[r2SCAN] Cu2AsSe4 (P-42m): electrons per atom (filled shells, Cu 3d) = 9.6, band centre from the Fermi level (filled shells, Cu 3d) = -2.38 eV, electrons per atom (filled shells, As 4s) = 1.6, band centre from the Fermi level (filled shells, As 4s) = -12.38 eV, electrons per atom (filled shells, As 4p) = 2.9, electrons per atom (filled shells, Se 4p) = 4.5
[r2SCAN] ordered Cs₀.₅Li₀.₅LaO₂ (Cmcm): electrons per atom (filled shells, Cs 5p) = 5.9, band centre from the valence band top (filled shells, Cs 5p) = -7.31 eV, electrons per atom (filled shells, La 5d) = 1.2, band centre from the valence band top (filled shells, La 5d) = -1.56 eV, electrons per atom (filled shells, La 4f) = 0.2, band centre from the valence band top (filled shells, La 4f) = -0.76 eV
[r2SCAN] YRhSb2 (P4/nmm): states at the Fermi level = 0.54 per eV per atom
[r²SCAN+rVV10] ordered TiTe₀.₅S₁.₅ (Pm): shear modulus = 21.4 GPa, Young's modulus = 52.7 GPa, Poisson ratio = 0.23, density = 4.07 g/cm³, hydrostatic bulk modulus = 26.6 GPa, universal anisotropy index = 3.4
[r2SCAN] Sc₄ZnGaAl₂ (R3̄m): mean Bader basin volume (Sc) = 12.5 Å³, mean Bader basin volume (Zn) = 22.6 Å³, mean Bader basin volume (Ga) = 26.1 Å³, mean Bader basin volume (Al) = 26.3 Å³
[r2SCAN] monoclinic tricalcium silicate (Cm): hole mass (at 4° from the normal to the ab plane) = 2.2 m_e, hole mass (along b) = 7.2 m_e, hole mass (at 4° from a) = 13 m_e
[HSE06] Na3LiTh2Te6 (C2/m): theoretical band gap = 2.18 eV
[r²SCAN+rVV10] SmAm₄Se₅ (R3̄m): volume = 26.5 Å³/atom
[r2SCAN] Pd₉InSn₂ (P4/mmm), 119Sn nuclear gamma resonance (NGR) spectrum: isomer shift against CaSnO3 or SnO2 (Sn) = 1.68 mm/s, quadrupole splitting (Sn) = 0.02 mm/s, field gradient Vzz (Sn) = -0.28 ×10²¹ V/m², field gradient's asymmetry (Sn) = 0.00
[r²SCAN+rVV10] Gd₄Te₃Se₄ (C2/m): mean Bader basin volume (Gd) = 17.8 Å³, mean Bader basin volume (Te) = 43.2 Å³, mean Bader basin volume (Se) = 33.3 Å³
[r2SCAN] Ce2Rh2Ga (C2/c): plasma frequency = 2.11 eV, rms Fermi velocity = 1.75 ×10⁵ m/s, resistivity times mean free path = 24.6 ×10⁻¹⁶ Ω m², lowest plasma frequency = 2.01 eV, highest plasma frequency = 2.29 eV, resistivity times mean free path along best axis = 21.2 ×10⁻¹⁶ Ω m²
[r²SCAN+rVV10 shifted to the HSE06 gap] sulfur hexafluoride (C2/m): onset of direct absorption at 1 per μm = 9.71 eV, theoretical onset above band gap = 0.51 eV, onset of direct absorption at 10 per μm = 10.31 eV, direct absorption at 589 nm = 0.00 per μm, efficiency of an ideal solar cell 0.5 μm thick by direct absorption = 0.0 %